Computed values

With r2SCAN+U, we obtain for CdHoMnO$_{6}$Sc [R3] an energy of formation of -2.79 eV per atom. With r2SCAN meta-GGA, we obtain for Pu5AgHg2 [I4/mcm] (remark: the magnetic order is undecided) a net moment of 0.00 μB per atom. Calculations on CoNi$_{4}$ [R$\bar{3}$m] with r2SCAN meta-GGA yield a density of 9.24 g/cm³, an energy above competing phases of 14 meV/atom, a cohesive energy of 4.66 eV/atom and a states at Fermi level of 1.17 per eV per atom. With derived from DFT (r2SCAN), we obtain for Al2WO6 [P-31m] a band gap of the r2SCAN run from which G0W0 starts of 2.81 eV.